Calculated properties

r²SCAN predicts that copper in an interstitial position (Cu(i)) in distorted-rutile NbO2 in I41/a has a change in cell volume induced by one extra copper atom of 8.8 Å^3 and a M_tot(host cell + one Cu atom) − M_tot(host cell) of 0.00 μ_B.
r²SCAN gives copper in an interstitial position (Cu(i)) in Y2C3N6 in C2/m a change in cell volume induced by one extra copper atom of 5.9 Å^3 and a M_tot(host cell + one Cu atom) − M_tot(host cell) of 0.00 μ_B.
r²SCAN predicts that copper in an interstitial position (Cu(i)) in c-Zr3N4 in I-43d has a change in cell volume induced by one extra copper atom of 26.0 Å^3 and a M_tot(host cell + one Cu atom) − M_tot(host cell) of 0.00 μ_B.
r²SCAN gives copper in an interstitial position (Cu(i)) in MoSc3N4 in P2/c a change in cell volume induced by one extra copper atom of 20.7 Å^3 and a M_tot(host cell + one Cu atom) − M_tot(host cell) of 0.00 μ_B.
r2SCAN+U gives copper in an interstitial position (Cu(i)) in Ni5La9O19 in Fmm2 a change in cell volume induced by one extra copper atom of 6.6 Å^3 and a M_tot(host cell + one Cu atom) − M_tot(host cell) of 0.33 μ_B.
r2SCAN+rVV10 gives copper in an interstitial position (Cu(i)) in WZ InP a change in cell volume induced by one extra copper atom of 13.7 Å^3 and a M_tot(host cell + one Cu atom) − M_tot(host cell) of 0.00 μ_B.